DFT results

Compound	Symmetry	Theory	Result	experimental value
berlinite-type BO4P	-	r²SCAN	fraction of the full-spectrum IR intensity in the strongest line between 770 and 1250 cm⁻¹ 27 %; integrated molar absorption coefficient of the strongest IR line from 770 to 1250 cm⁻¹ 1743 km/mol per formula unit; total IR intensity per unit volume between 770 and 1250 cm⁻¹ 89.40 km/mol per Å³	-
TiSnO4	Cmmm	HSE06	theoretical energy gap 3.54 eV	-
Ca3NPb	Pnma, #62	r2SCAN+rVV10	magnetic moment 0.00 μ_B/atom	-
ISe2Tl5	I4/mcm, #140	r2SCAN+rVV10	effective hole mass mh* along the direction of largest mass 0.51 m0; energy separation to the next band at the valence band maximum 0.07 eV; closest approach in energy of the next band to the lowest conduction band in the vicinity of the CBM 0.03 eV; closest approach in energy of the top valence band to the next lower band around the VBM 0.01 eV	-
rhombohedral BN	-	r2SCAN+D4	mass per unit volume 2.32 g/cc; ΔE vs. competing phases -1247 meV/atom	density 2.25 g/cm³ (rhombohedral)
NaCuTe	P4/nmm	HSE06	heat of formation -0.66 eV/atom	-
MgTl	R-3m, #166	r²SCAN	heat of formation -0.04 eV/atom	MgTl (Pm-3m): formation enthalpy -12 kcal/mol, or -0.26 eV/atom (298 K)
GeI3Rb	R3c, #161	DD-RSH-CAM with spin-orbit coupling	theoretical energy gap 2.20 eV	-